Calculated properties

Compound & Symmetry & Functional & Result \\
\hline
tetragonal CuRh₅Mn₂B₂ & P4/mbm & DFT-r2SCAN & field gradient Vzz (Mn) -1.56 ×10²¹ V/m²; field gradient's asymmetry (Mn) 0.54; quadrupole coupling size (Mn) 12.4 MHz; highest NQR line (Mn) 3.55 MHz; field gradient Vzz (Cu) -0.40 ×10²¹ V/m²; field gradient's asymmetry (Cu) 0.10 \\
orthorhombic CsLi₂N₃H₆ & Cmcm & r2SCAN+rVV10 & field gradient Vzz (Cs) -1.40 ×10²¹ V/m²; field gradient's asymmetry (Cs) 0.28; quadrupole coupling size (Cs) 0.116 MHz; highest NQR line (Cs) 0.025 MHz; field gradient Vzz (Li) 0.21 ×10²¹ V/m²; field gradient's asymmetry (Li) 0.44 \\
trigonal Mo₂RhAgO₈ & P3̄m1 & DFT-r2SCAN & field gradient Vzz (Ag) -6.42 ×10²¹ V/m²; field gradient's asymmetry (Ag) 0.00; field gradient Vzz (Rh) -0.66 ×10²¹ V/m²; field gradient's asymmetry (Rh) 0.00; field gradient Vzz (Mo) 1.22 ×10²¹ V/m²; field gradient's asymmetry (Mo) 0.00 \\
K2FeF5 & Pnma & r2SCAN+U & field gradient Vzz (Fe) -2.91 ×10²¹ V/m²; field gradient's asymmetry (Fe) 0.61 \\
triclinic C₆H₁₈Cl₄CoN₂ & P1̄ & r2SCAN+rVV10 & field gradient Vzz (Co) 1.21 ×10²¹ V/m²; field gradient's asymmetry (Co) 0.61; quadrupole coupling size (Co) 12.3 MHz; highest NQR line (Co) 2.54 MHz \\
Zr2Mn2Sn & Cmmm & DFT-r2SCAN & field gradient Vzz (Zr) -5.54 ×10²¹ V/m²; field gradient's asymmetry (Zr) 0.65; quadrupole coupling size (Zr) 23.6 MHz; highest NQR line (Zr) 6.60 MHz; field gradient Vzz (Mn) -2.33 ×10²¹ V/m²; field gradient's asymmetry (Mn) 0.75 \\
orthorhombic CuRhSr₂ & Amm2 & DFT-r2SCAN & field gradient Vzz (Rh) 2.99 ×10²¹ V/m²; field gradient's asymmetry (Rh) 0.01; field gradient Vzz (Cu) -4.33 ×10²¹ V/m²; field gradient's asymmetry (Cu) 0.61; quadrupole coupling size (Cu) 23.0 MHz; highest NQR line (Cu) 12.2 MHz \\
monoclinic AlAu₃Pd₆ & P2₁/m & DFT-r2SCAN & field gradient Vzz (Al) 0.64 ×10²¹ V/m²; field gradient's asymmetry (Al) 0.61; quadrupole coupling size (Al) 2.27 MHz; highest NQR line (Al) 0.642 MHz \\
YBiPdSe3 & Cmcm & r2SCAN+rVV10 & field gradient Vzz (Y) -3.10 ×10²¹ V/m²; field gradient's asymmetry (Y) 0.84; field gradient Vzz (Bi) 54.7 ×10²¹ V/m²; field gradient's asymmetry (Bi) 0.98; quadrupole coupling size (Bi) 558 MHz; highest NQR line (Bi) 85.4 MHz \\
tetragonal Sr₂BaGeO & P4/mmm & r2SCAN+rVV10 & field gradient Vzz (Ba) -10.8 ×10²¹ V/m²; field gradient's asymmetry (Ba) 0.00; quadrupole coupling size (Ba) 61.4 MHz; highest NQR line (Ba) 30.7 MHz; field gradient Vzz (Sr) -9.08 ×10²¹ V/m²; field gradient's asymmetry (Sr) 0.03 \\
C6H6I2N2O & P-1 & r2SCAN+rVV10 & field gradient Vzz (O) -14.3 ×10²¹ V/m²; field gradient's asymmetry (O) 0.33; quadrupole coupling size (O) 8.83 MHz; highest NQR line (O) 2.60 MHz \\
tetragonal Zn₄CuNi₁₅ & P4/mmm & DFT-r2SCAN & field gradient Vzz (Cu) -0.11 ×10²¹ V/m²; field gradient's asymmetry (Cu) 0.00; quadrupole coupling size (Cu) 0.574 MHz; highest NQR line (Cu) 0.287 MHz \\
triclinic C₁₂H₁₂ClCuN₄O₄S₄ & P1̄ & r2SCAN+rVV10 & field gradient Vzz (Cu) 0.53 ×10²¹ V/m²; field gradient's asymmetry (Cu) 0.92; quadrupole coupling size (Cu) 2.80 MHz; highest NQR line (Cu) 1.58 MHz; field gradient Vzz (Cl) 0.25 ×10²¹ V/m²; field gradient's asymmetry (Cl) 0.61 \\
orthorhombic AlLa₂Ge₃ & Pmm2 & DFT-r2SCAN & field gradient Vzz (Al) 0.43 ×10²¹ V/m²; field gradient's asymmetry (Al) 0.79; quadrupole coupling size (Al) 1.51 MHz; highest NQR line (Al) 0.413 MHz \\
Zr3InS & Cmcm & DFT-r2SCAN & field gradient Vzz (In) 10.7 ×10²¹ V/m²; field gradient's asymmetry (In) 0.60; quadrupole coupling size (In) 201 MHz; highest NQR line (In) 32.4 MHz; field gradient Vzz (S) -1.64 ×10²¹ V/m²; field gradient's asymmetry (S) 0.55 \\
LaMgInSe3 & Cmcm & r2SCAN+rVV10 & field gradient Vzz (La) 8.38 ×10²¹ V/m²; field gradient's asymmetry (La) 0.37; quadrupole coupling size (La) 41.7 MHz; highest NQR line (La) 8.82 MHz; field gradient Vzz (Mg) -1.28 ×10²¹ V/m²; field gradient's asymmetry (Mg) 0.27 \\